First-principles data

| compound | symmetry | system | lab value | method | remark | result |
|---|---|---|---|---|---|---|
| sodium yttrium ruthenium hydride (NaYRuH6) | F-43m | - | - | DFT-HSE06 | doubtful | orientationally averaged effective hole mass (harmonic average) 6.416 m0 |
| Cd2Pb2SSe3 | R3m | - | - | SevenNet-l3i5 (machine-learned potential) | - | E_f -0.51 eV per atom |
| titanium molybdenum nitride (TiMoN2) | P-6 | in the ZrMoN2 lattice | - | r2SCAN-L | - | theoretical E_gap 0.00 eV |
| ordered Ge0.5Si0.5O2 | Cmmm | in the SnSiO4 lattice | - | r2SCAN+rVV10 | - | theoretical minimum direct band gap 1.906 eV |
| FePt2 | Immm | - | - | DFT-HSE06 | doubtful: it relaxed to a cell whose proportions differ from the given one's by over 8% | lowest ω_opt(Γ) (< 0 if imaginary) 92.00 cm-1 |
| AlInPAs | Pmm2 | - | - | DFT (LDA) | - | atomic volume 23.5 Å3/atom |
| Sc-Ti compound ScTi5 | P-62m | - | - | DFT (LDA) | doubtful: it includes the strain energy of another functional's geometry | E_f 0.05 eV per atom |
| Ti-Pd compound Ti3Pd5 | P4/mmm | +1.6% (110) biaxial strain | - | PET-MAD-S 1.6 (machine-learned potential) | - | elastic strain energy 6.852 meV per atom; average in-plane stress (σ_xx + σ_yy)/2 (tensile > 0) 4.274 GPa |
| BeTe | F-43m | - | smallest direct gap 4.1 eV (298 K) | DFT-HSE06 | - | theoretical minimum direct band gap 4.502 eV |
| Ti2SSeTe2 | P3m1 | - | - | r2SCAN+rVV10 | - | unit-cell parameter a 3.616 Å; unit-cell edge length c 12.85 Å; D_calc 5.270 g cm⁻³; nearest-neighbor distance averaged over all atoms 2.574 Å; shortest center-to-vertex distance in the S coordination polyhedron 2.408 Å; largest S–ligand distance in the first coordination shell 2.408 Å |
| barium calcium oxide (BaCa2O3) | Immm | - | - | DFT-PBEsol | - | arithmetic mean of the Voigt and Reuss shear moduli 53.17 GPa; VRH-averaged elastic modulus E 134.5 GPa; ν_H 0.265; polycrystalline longitudinal sound velocity 6.025 km s⁻¹; transverse sound velocity v_t of the polycrystalline aggregate 3.405 km s⁻¹ |
| ordered Mg0.5Hg0.5S | Pmc21 | - | - | DFT-r2SCAN | - | unit-cell parameter a 4.117 Å; lattice parameter b 7.054 Å; unit-cell edge length c 6.687 Å; D_calc 4.943 g cm⁻³; nearest-neighbor distance averaged over all atoms 2.479 Å; average distance from Mg to its 4 nearest neighbors 2.451 Å |